Simulation summary

Q: What does HSE06-D3(BJ)//r2SCAN+rVV10 give for the reaction Zn(NMe3)2* + 2 F* → Zn vacancy + ZnF2(NMe3)2(g) at a top Zn atom (originally bonded to 5 F) on ZnF2(110) (1.65 nm² cell) (remark: not checked against measurements; a state may be metastable)?
A: The desorption energy of the etch product is 2.84 eV.

Task: estimate the HSE06-D3(BJ)//r2SCAN+rVV10 result for the reaction Zr(CF3COO)4* → Zr(CF3COO)4(g) at the added Zr atom (originally bonded to 6 F) on β-ZrF4(100) with one added ZrF4 unit (1.54 nm² cell) (remark: not checked against measurements; a state may be metastable).
Answer: desorption energy of the etch product 3.13 eV

Task: estimate the RPBE//r2SCAN+rVV10 result for the reaction ZrH2* + 2 F* → Zr vacancy + ZrH2F2(g) at a top Zr atom (originally bonded to 6 F) on β-ZrF4(-111) (1.80 nm² cell) (remark: not checked against measurements).
Answer: desorption energy of the etch product 1.22 eV

Q: What does ωB97M-V//r2SCAN+rVV10 give for the reaction Ga(C2H5)3* → Ga(C2H5)3(g) at the added Ga atom (originally bonded to 6 F) on GaF3(01-12) with a single extra GaF3 formula unit (2.01 nm² cell) (remark: not checked against measurements; a state may be metastable)?
A: The desorption energy of the etch product is 2.34 eV.

Task: estimate the RPBE//r2SCAN+rVV10 result for the reaction Sn(DME)* + 4 F* → Sn vacancy + SnF4(DME)(g) (DME = 1,2-dimethoxyethane) at a top Sn atom (originally bonded to 5 O and 1 F) on fluorinated rutile SnO2(110) (9.3 F/nm²) (1.29 nm² cell) (remark: not checked against measurements; a state may be metastable; sensitive to the slab's thickness).
Answer: desorption energy of the etch product -0.12 eV

Task: estimate the ωB97M-V//r2SCAN+rVV10 result for the reaction Ba(NMe2)2* → Ba vacancy + Ba(NMe2)2(g) at a top Ba atom (originally bonded to 7 F) on BaF2(111) (1.48 nm² cell) (remark: not checked against measurements).
Answer: desorption energy of the etch product 5.27 eV

Task: estimate the HSE06-D3(BJ)//r2SCAN+rVV10 result for the reaction Zr(tfac)4* → Zr vacancy + Zr(tfac)4(g) (tfac = trifluoroacetylacetonate) at a top Zr atom (originally bonded to 6 F; already out on the surface, 6.4 Å from its lattice site) on m-ZrO2(-111) fluorinated to 18.0 F per nm² (in a rebuilt form of the surface, 1.33 nm² cell) (remark: not checked against measurements; a state may be metastable; crowded by its periodic images; includes a rearrangement of the surface; the surface has many rebuilt forms, and lower ones may exist; the surface is metastable, as it has a lower form).
Answer: desorption energy of the etch product 3.34 eV

Q: What does r2SCAN+rVV10 give for the reaction Pb(TMEDA)* + 2 F* → Pb vacancy + PbF2(TMEDA)(g) (TMEDA = tetramethylethylenediamine) at a top Pb atom (originally bonded to 7 F) on β-PbF2 (111) facet (1.35 nm² cell) (remark: not checked against measurements; the vacancy's form may be peculiar to r2SCAN+rVV10)?
A: The desorption energy of the etch product is 2.50 eV.

Task: estimate the HSE06-D3(BJ)//r2SCAN+rVV10 result for the reaction Cu(py)2* + Cl* → Cu vacancy + CuCl(py)2(g) (py = pyridine) at a top Cu atom (originally bonded to 3 Cl) on CuCl(110) (1.60 nm² cell) (remark: not checked against measurements; the whole slab distorted, so it may not be the real surface).
Answer: desorption energy of the etch product 2.50 eV

Q: What does ωB97M-V//r2SCAN+rVV10 give for the reaction La(SMe2)* + 3 Cl* → La vacancy + LaCl3(SMe2)(g) at a top La atom (originally bonded to 8 Cl) on LaCl3(10-10) (1.96 nm² cell) (remark: not checked against measurements)?
A: The desorption energy of the etch product is 5.40 eV.

Q: What does ωB97M-V//r2SCAN+rVV10 give for the reaction Ge(hfac)4* + 4 H* (on O) → Ge vacancy holding 4 H + Ge(hfac)4(g) at a top Ge atom (originally bonded to 5 O) on pristine rutile GeO2(110) (1.43 nm² cell) (remark: not checked against measurements; a state may be metastable; crowded by its periodic images; sensitive to the slab's thickness)?
A: The desorption energy of the etch product is 2.42 eV.

Task: estimate the r2SCAN+rVV10 result for the reaction In(NH2)3* → In vacancy + In(NH2)3(g) at a top In atom (originally bonded to 3 O and 3 F) on fluorinated bixbyite In2O3(111), with 3.4 F per nm² (1.78 nm² cell) (remark: not checked against measurements).
Answer: desorption energy of the etch product 5.91 eV